AlLa2I3 (space group P-3m1, no. 164) was studied in r2SCAN, where its volume per atom equals 39 Å3/atom.
Within r2SCAN, PtSbAs (space group P2_13, no. 198) is found to have a volume per atom of 20 Å3/atom.
Within r2SCAN+rVV10, GaGeAs (space group P3m1, no. 156) is found to have a volume per atom of 23 Å3/atom.
Within r2SCAN, Pt3Cs4S5 (space group R-3, no. 148) is found to have a volume per atom of 31 Å3/atom.